DFT results

Hf2CuSi4 (space group Cmcm) by r²SCAN -> magnetization M 0.0 μ_B/atom
FeB-type HfB (space group Pnma) by DFT-LDA -> magnetization M 0.0 μ_B/atom
TaAuBe (space group Pnma) by r²SCAN -> magnetization M 0.0 μ_B/atom
β-CuGaO2 by r²SCAN+rVV10 -> magnetization M 0.0 μ_B/atom